Calculated properties

ωB97X run on ZnSiN2 (R3m), -1.5% biaxial strain in the (10-10) plane finished: calculated band gap = 7.22 eV
DD-r2SCANH run on HgSb2Se2Cl2 (C2/m, No. 12) finished: calculated band gap = 1.57 eV
hybrid DFT (HSE06) run on cadmium telluride, +2.25% [110]/[001] shear strain finished: calculated band gap = 1.46 eV; vs lab value: unstrained CdTe (F-43m): band gap 1.45 eV (298 K)
DD-r2SCANH run on BeZnS2 (Pmc21) finished: calculated band gap = 4.90 eV
hybrid DFT (HSE06) run on MgHgSn2P4 (I-4, No. 82) finished: calculated band gap = 1.31 eV
DD-RSH-CAM run on ordered Sc0.5Ga0.5N (R-3m, No. 166), ε = +2% along [0001], all other strain components zero finished: calculated band gap = 2.79 eV
GFN1-xTB (tight binding) run on HfSi3CGe3 (R3m) finished: calculated band gap = 0.34 eV
M06-SX run on CuSn2 (Fm-3m, No. 225) finished: calculated band gap = 0.00 eV